Computed values

Crystal; Symmetry; Case; Functional; Remark; Net moment [μB per atom]; experiment
ZrMnPt2 (100); I4/mmm, #139; 12.0 Å thick layer; PBEsol; -; 0.88; -
CoPt2Ni3 (10-10); P-3m1, #164; 9.1 Å thick layer; HSE06; doubtful: the run may have ended in a false, metastable or unconverged electronic or spin state; 0.91; -
Ru2Ir2Co3; Cm, #8; -; PBEsol; -; 0.69; -
MnGaB (110); Cmmm, #65; 8.3 Å thick layer; PBEsol; -; 0.33; -
NpI3; P63/m, #176; -; r²SCAN; not the ground state; 1.00; -
La2CoMnO6; P21/c; (010) surface, 10.8 Å film; r²SCAN; -; 0.60; -
CoPtCuAl5 (110); P4mm, #99; 4.0 Å thick layer; HSE06; -; 0.22; -
γ-Ni; -; -; LDA; -; 0.58; saturation moment per atom = 0.61 μB (fcc, 298 K)
Rh3CoAl4; P4/mmm, #123; -; LDA (VWN); -; 0.00; -
TbIr2Ge2; P4/nmm, #129; -; HSE06; -; 1.24; -
TaV3Te8; R-3m, #166; -; LDA; -; 0.28; -
CoPt2Ni (100); I4/mmm, #139; 5.7 Å thick layer; r2SCAN+rVV10; -; 1.02; -